DFT results

r2SCAN+rVV10 run on ordered Hg0.2Cd0.8O in I4/m finished: photon-energy span of the hyperbolic band = 0.00 eV, C* (CIE L*C*h) = 0.0, L* = 56, a* (redness/greenness) = 0.00, color coordinate b* = 0.0, α_sol (flat surface) = 79 %
r2SCAN+rVV10 run on Ba5In4Bi5 in P4nc finished: photon-energy span of the hyperbolic band = 0.00 eV, C* (CIE L*C*h) = 2, L* = 74, a* (redness/greenness) = 1, color coordinate b* = -2, lowest plasma energy Ep over electric-field directions = 1.09 eV
r2SCAN+rVV10 run on Sm3Hg8 in R-3m finished: photon-energy span of the hyperbolic band = 0.00 eV, C* (CIE L*C*h) = 2, L* = 82, a* (redness/greenness) = 0.00, color coordinate b* = 2, lowest plasma energy Ep over electric-field directions = 2.78 eV
r²SCAN run on spinel CuCr2Te4 finished: photon-energy span of the hyperbolic band = 0.00 eV, C* (CIE L*C*h) = 3, L* = 68, a* (redness/greenness) = -3, color coordinate b* = -1, lowest plasma energy Ep over electric-field directions = 2.57 eV